Computed values

formula  case  method  remark  log10 permeability coefficient (mol m⁻¹ s⁻¹ Pa⁻¹) for that cell at 200 °C, dilute gas  log10 permeability coefficient (mol m⁻¹ s⁻¹ Pa⁻¹) for that cell at 400 °C, dilute gas  log10 permeability coefficient (mol m⁻¹ s⁻¹ Pa⁻¹) for that cell at 900 °C, dilute gas
SiO2 in non-crystalline form  one H2O molecule, bottleneck geometry for a single cell: centre to nearest atom of the empty glass 2.11 Å, shortest guest–glass separation H···O 1.79 Å  transition-state theory on r2SCAN+rVV10  this method missed its lab check on average over such films; a learned potential made the glass; uncertain by an order of magnitude or more; a real film may be far more permeable  -17.7  -17.0  -16.1